CuPtCl6 (C2/m) by r2SCAN+rVV10 → atomization energy per atom with SOC 2.87 eV atom⁻¹
HfFeIrAl (F-43m) by r²SCAN → atomization energy per atom with SOC 5.87 eV atom⁻¹
Rb<sub>2</sub>W<sub>2</sub>O<sub>7</sub> (rubidium ditungstate) (P2<sub>1</sub>/c) by r²SCAN → atomization energy per atom with SOC 5.70 eV atom⁻¹
ZrHfON<sub>2</sub> (I4mm) by r²SCAN → atomization energy per atom with SOC 7.19 eV atom⁻¹
TaP2O7 (P21) by r²SCAN → atomization energy per atom with SOC 5.91 eV atom⁻¹
PtC<sub>6</sub>N<sub>4</sub>H<sub>12</sub>Cl<sub>2</sub> (P-1) by r2SCAN+rVV10 → atomization energy per atom with SOC 4.19 eV atom⁻¹
Rb6OsP4 (P63mc) by r2SCAN+rVV10 → atomization energy per atom with SOC 2.89 eV atom⁻¹
OsLi<sub>4</sub>O<sub>5</sub> (I4/m) by r²SCAN → atomization energy per atom with SOC 4.65 eV atom⁻¹
OsKF<sub>8</sub> (P4/nmm) by r²SCAN → atomization energy per atom with SOC 3.65 eV atom⁻¹
K3WO3F3 (R3) by r²SCAN → atomization energy per atom with SOC 4.88 eV atom⁻¹
C<sub>10</sub>H<sub>21</sub>Cl<sub>2</sub>N<sub>3</sub>OPt (P-1) by r2SCAN+rVV10 → atomization energy per atom with SOC 4.26 eV atom⁻¹
Rb2Os3TaO12 (R-3m) by r²SCAN → atomization energy per atom with SOC 5.40 eV atom⁻¹
PtMn<sub>3</sub>S<sub>8</sub> (R-3m) by r2SCAN+rVV10 → atomization energy per atom with SOC 4.05 eV atom⁻¹
OsLi<sub>6</sub>RbO<sub>6</sub> (R-3m) by r²SCAN → atomization energy per atom with SOC 4.36 eV atom⁻¹
CaPtCl6 (C2/c) by r2SCAN+rVV10 → atomization energy per atom with SOC 3.41 eV atom⁻¹
La2WO6 (P212121) by r²SCAN → atomization energy per atom with SOC 6.85 eV atom⁻¹